Calculated properties

r2SCAN+rVV10//rev-vdW-DF2 run on CH3CHC(O)CHC* dissociation to CH3CC(O)CHC* + H* at the (0001) surface of ruthenium (remark: the same calculation in rev-vdW-DF2 missed its lab check) finished: intrinsic activation energy of the surface step, from the adsorbed reactant = 0.78 eV